Calculated properties

According to LDA+SOC, Sc$_3$IrIn$_2$Al$_3$ [P$\bar{6}$2m] has a density of states within about 0.2 eV of the Fermi level of 0.403 states/eV per atom.
According to r2SCAN+rVV10, SnPt$_3$Ge$_2$ [P6/mmm] (in the SnCo$_3$Ge$_2$ lattice) has a density of states within about 0.2 eV of the Fermi level of 0.471 states/eV per atom.